Ba6In2N (Fm-3m) by DFT-r2SCAN => electrons per atom (filled shells, N 2p) 4.7, band centre from the Fermi level (filled shells, N 2p) -2.29 eV
C10H12N2NiO6S2 (P-1) by DFT-HSE06 => theoretical band gap 3.80 eV
Hf3AlB8 (P6/mmm) by DFT-r2SCAN (remark: metallic, and in good metals electrons carry most of the heat) => electronic thermal conductivity by Wiedemann Franz at 300 K 62 W/(m K), bulk over shear modulus 1.40, longitudinal sound speed 6.97 km/s, transverse sound speed 4.22 km/s, mean sound speed 4.66 km/s, Debye temperature 654 K, minimum lattice thermal conductivity 1.9 W/(m K)
LaRh2B2 (I4/mmm) by DFT-r2SCAN => mean Bader charge (La) 1.63 e, mean Bader charge (Rh) -0.51 e, mean Bader charge (B) -0.30 e
C18H12Cl3OP (P-1) by r2SCAN+rVV10 => mean Bader basin volume (C) 11.3 Å³, mean Bader basin volume (H) 6.2 Å³, mean Bader basin volume (P) 5.0 Å³, mean Bader basin volume (O) 18.8 Å³, mean Bader basin volume (Cl) 30.5 Å³
CsPuH2Cl8 (P-1) by r2SCAN+rVV10 shifted to the HSE06 gap => refractive index at long wavelengths 1.85, electronic permittivity 3.43, refractive index at 589 nm 1.95, birefringence at long wavelengths 0.066, birefringence at 589 nm 0.077, onset of direct absorption at 1 per μm 2.69 eV
Nb2Fe3Pt4 (C2/m) by DFT-r2SCAN => magnetisation 0.72 T, spin polarisation at Fermi level -34 %
SrPd2InSi (P4/nmm) by DFT-r2SCAN => volume 20.6 Å³ per atom
RbC3O3 (C2/m) by DFT-HSE06 => theoretical band gap 1.55 eV
LuB2C (Pbam) by DFT-r2SCAN => unscreened plasma energy of free electrons 4.15 eV, least unscreened plasma energy over polarisations 3.39 eV, lowest plasmon 18.96 eV, plasmonic quality −ε1/ε2 at 633 nm 0.03, sunlight absorbed by an opaque piece 52 %, daylight through a 10 nm film 50 %
MgPdAgSn (F-43m) by DFT-r2SCAN => elastic constant (C11) 110 GPa, elastic constant (C12) 93.9 GPa, elastic constant (C44) 56.1 GPa
CDO-type zeolite SiO2 (Cmcm) by DFT-r2SCAN => mean Bader basin volume (Si) 2.7 Å³, mean Bader basin volume (O) 18.6 Å³
Cs3Rb2BaBr6 (C2/m) by r2SCAN+rVV10 => resistivity times mean free path along worst axis 109 ×10⁻¹⁶ Ω m²
Lu3ScO6 (R-3) by DFT-r2SCAN => elastic constant (C11) 284 GPa, elastic constant (C12) 102 GPa, elastic constant (C13) 127 GPa, elastic constant (C33) 231 GPa, elastic constant (C44) 72.9 GPa, elastic constant (C14) -3.9 GPa
Hf2Zr3Sb3 (P6_3/mcm) by DFT-r2SCAN => volume 22.2 Å³ per atom
ScPd7P2 (I4/mmm) by DFT-r2SCAN => states at the Fermi level 0.40 per eV per atom